First-principles data

| Compound | Space group | Case | Functional | Remark | Result |
|---|---|---|---|---|---|
| TiSnPtS6 | R3 | at 4 GPa | SCAN+rVV10 | - | V/N 19.0 Å³ per atom |
| tetragonal AuGe3Sr | I4mm | - | HISS+SOC | - | density of states within about 0.2 eV of the Fermi energy 0.176 states/eV per atom |
| rhombohedral Li4RaSb2 | R-3m | +1% biaxial strain in the (0001) plane, other dimensions held | HSE06 | - | min. optical phonon freq. at Γ (imag. as negative) 58.98 cm^-1 |
| orthorhombic NiO8PtRu2 | Immm | on the lattice of Ru2PdPtO8 | r2SCAN | - | magnetization M 0.13 μB/atom |
| triclinic KLa2O2S4Ta | P-1 | - | PBEsol | - | elastic Debye temperature θD 268.6 K |
| tetragonal CdFePt2 | P4/mmm | - | WC | - | density of states within about 0.2 eV of the Fermi energy 0.647 states/eV per atom; average Fermi velocity 4.394 10⁵ m/s; spin polarization P close to the Fermi level -63.09 %; maximum local spin moment 3.103 Bohr magnetons |
| tetragonal BaBiCaF | P4/nmm | - | HSE06 | - | computed lowest direct bandgap 1.690 eV |
| hexagonal AgScSn | P-6m2 | - | PBEsol | doubtful | resistivity ρ at 300 K 40.7 μΩ-cm |
| In6GaAlP8 | R3m | - | PBEsol | - | enthalpy of formation -0.26 eV/atom |
| monoclinic chlorine (Cl) | P21/c | - | PBEsol0 | - | computed band gap 4.20 eV |
| Zr2HgN | Cmcm | - | PBEsol | without LO-TO splitting | highest Γ-point phonon frequency 545 cm^-1 |
| MgNbVO2F8 | Cm | - | r2SCAN+D3(BJ) | - | V/N 14.7 Å³ per atom |
| rhombohedral AgIrNi2 | R-3m | - | r2SCAN-L | - | density of states within about 0.2 eV of the Fermi energy 1.172 states/eV per atom; average Fermi velocity 2.765 10⁵ m/s |
| CaCu2SiS4 | I-42m | +1.6% uniaxial strain along [100] | r2SCAN | - | static k value 10.2 |
| RbScMnCl6 | P312 | - | PBEsol | - | bulk elastic modulus 18 GPa |
| AgInC4N4 | P-43m | - | PBEsol | doubtful | hole effective mass (harmonic mean over directions) 7.300 m_0 |